hydroxylated wurtzite ZnO(0001), with 5.6 bridging OH per nm², Zn atom (in C2H5Zn; bonded to C, and to 2 O of the surface) of reacted ZnEt2 (split into C2H5Zn (on O) and C2H5 (on Zn)), coverage 0.92 per nm² | HSE06 ΔSCF on r²SCAN+rVV10 geometries (remark: not checked against measurements; the slab has an unscreened polarization field; other products may be lower) | core-level Zn 2p3/2 binding-energy shift relative to Zn bonded to 2 C in gaseous ZnEt2: -3.60 eV
α-quartz SiO2 in P3221, F on O's site next to interstitial H, net spin 1 μB at charge -1 and 0 μB at charge -2 | DD-r²SCAN (remark: it has rearranged away from the named sites; one charge is never the lowest (negative U); the pair isn't bound at some charges; such values missed their lab check) | vertical luminescence energy for conduction-band electron capture, initial defect charge -1: 0.13 eV | vertical electron photoionization energy of the defect in charge state -2: 4.31 eV | vertical optical emission energy, defect to valence band, charge -2 before capture: 6.27 eV | vertical photoionization energy for hole emission from charge state -1: 10.46 eV